Computed values

r2SCAN ΔSCF on r2SCAN+rVV10 geometries run on hydroxylated (0001) surface of wurtzite ZnO with 5.6 bridging OH groups per nm², surface Zn atom (bonded to 4 O, and to O of the adsorbate; 1.1 Å below the adsorbate-free surface's top heavy atom; one of 2 alike) beside the adsorbed product of the step OH* + EtOH → OEt* + H2O, areal coverage of 0.92 per square nanometer (remark: the slab has an unscreened polarization field; the slab's own field lowers the top's lines by roughly 0.2 eV against the substrate's; its calibration, in a metal, may not carry over; the product may have lower forms) finished: Zn 2p3/2 core ionization energy (relative to the vacuum level of the surface with no adsorbate, calibrated using one experimental peak) = 1024.48 eV